monoclinic sodium indium antimonide Na$_{3}$InSb$_{2}$ (P2$_{1}$/c, monoclinic), tin dopant on an antimony site (site 3 of 4), on 1 of 16 sublattice sites by LDA (remark: doubtful) → total spin magnetic moment of the cell 0.225 μB, maximum local spin moment 0.037 μB
monoclinic ZrGe$_{2}$N$_{4}$ (Cc, monoclinic), vanadium dopant on a zirconium site, on 1 of 4 sublattice sites by r²SCAN → total spin magnetic moment of the cell 1 μB, maximum local spin moment 0.785 μB